First-principles data

Q: What does DFT-r2SCAN give for Ca2IrPtN in P4/mmm?
A: The DOS at the Fermi level is 0.28 per eV per atom.

Task: estimate the DFT-r2SCAN result for cubic SnCuPtNi in F-43m, No. 216.
Answer: DOS at the Fermi level 0.47 per eV per atom

Q: What does DFT-r2SCAN give for Cr3NbS8 in R-3m?
A: The DOS at the Fermi level is 0.55 per eV per atom.

Q: What does DFT-r2SCAN give for orthorhombic NiMnY₂Ge₄ in Amm2, No. 38?
A: The DOS at the Fermi level is 0.50 per eV per atom.

Task: estimate the DFT-r2SCAN result for orthorhombic In₄Au₂Eu in Pnma, No. 62.
Answer: DOS at the Fermi level 0.41 per eV per atom

Q: What does r2SCAN+rVV10 give for rhombohedral Y₆Te₃Se₂ in R-3m, No. 166?
A: The DOS at the Fermi level is 0.42 per eV per atom.

Task: estimate the DFT-r2SCAN result for monoclinic FeNb₂P in P2₁/m, No. 11.
Answer: DOS at the Fermi level 0.45 per eV per atom

Task: estimate the DFT-r2SCAN result for monoclinic Zn₅Au₂ in C2/c, No. 15.
Answer: DOS at the Fermi level 0.29 per eV per atom